Computed values

Within rev-vdW-DF2 on r2SCAN+rVV10 geometries, one Ar atom in amorphous SiO2 of ordinary density, built by bond switching (at one cell's bottleneck, in a ring of 7 Si and 7 O atoms, centred 2.33 Å from the nearest atom of the undisturbed glass, closest contact Ar to O 2.62 Å) (remark: the same calculation in r2SCAN+rVV10 missed its lab check on average over such films; the glass is a bond-switching model) is found to have a barrier to permeation (highest point of the easiest path through the glass, relative to the free gas) of 1.04 eV and a barrier to diffusion (highest point of the easiest path through the glass, relative to the lowest site) of 1.15 eV.